Calculated properties

compound, symmetry, system, method, remark, result
ZrSn2Te6, R-3, -, optB88-vdW, -, calculated band gap 0.0 eV
AlGa3SnSb2Te, #8, -, HSE06, -, energy of formation -0.2 eV per atom
BeCN2, #119, -, PBE0-1/3, -, calculated band gap 6.5 eV
In5Ni, #123, on the lattice of Mg5Ni, PBEsol, -, density of states within about 0.2 eV of the Fermi level 0.404 states/eV per atom
Sr4Au4BiSb3, P-43m, -, HSE06, -, volume 29 Å³ per atom
CaAl2SiSn, #156, -, r²SCAN, -, energy of formation -0.3 eV per atom
Zr8ZnCdGa2, P422, -, r²SCAN, -, density of states within about 0.4 eV of the Fermi level 1.092 states/eV per atom; highest zone-centre vibration of the computed cell 253.7 cm⁻¹; energy of mixing from Zr4ZnGa and Zr4CdGa in the I422 structure -0.256 meV/atom
Rb2HfBr4I2, #12, "+2.4% uniaxial strain along [010], other dimensions held", PBEsol, -, static permittivity 9
Sr4In6O12Te, #217, -, DSH, -, calculated band gap 3.4 eV
Cd2Zn3S2Se3, #44, -2.25% uniaxial strain along [010], r²SCAN+rVV10, -, calculated band gap 1.5 eV
YHfIrZn, #216, -, HSE06, -, density of states within about 0.2 eV of the Fermi level 0.344 states/eV per atom; mean Fermi velocity 4.733 10⁵ m/s
AgHg2GaTe4, #121, -, LDA, -, shear modulus (Hill average) 16.69 GPa; Young's modulus (Hill average) 45.03 GPa; elastic constant C11 63.76 GPa; elastic constant C12 43.03 GPa; elastic constant C13 43.14 GPa; elastic constant C33 61.78 GPa
Mg4SnSiO8, F-43m, -, PBEsol, -, shear modulus (Hill average) 80.17 GPa; Young's modulus (Hill average) 205.7 GPa; elastic constant C11 241.2 GPa; elastic constant C12 115.9 GPa; elastic constant C44 94.54 GPa
KZnSb, #129, -, LDA, -, elastic constant C44 10.87 GPa; Poisson's ratio (Hill average) 0.289; longitudinal speed of sound in a polycrystal 3.282 km/s; transverse speed of sound in a polycrystal 1.788 km/s; elastic Debye temperature 199.4 K
Pt3STe3Se2, R3, -, rVV10, -, energy of formation -0.3 eV per atom
HfNb2Te6, #162, -, HISS, doubtful: it includes the strain energy of another functional's geometry, energy of mixing from HfTe2 and NbTe2 in the P-3m1 structure 47.81 meV/atom